Computed values

compound & case & functional & remark & position of the 0/-1 charge transition level relative to the valence-band maximum of 4H-SiC [eV] & position of the -1/-2 charge transition level relative to the valence-band maximum of 4H-SiC [eV] \\
\hline
C vacancy with added 2 H near the interface of nitrided SiO2 on the polar faces of 4H-SiC & 3.8 Å into the 4H-SiC from interface 1 (4H-SiC Si face (0001), SiO$_2$ nitrided) & HISS & one site in one model; a metastable level in HSE06; the same calculation in HSE06 missed its lab check & 3.45 & 3.44 \\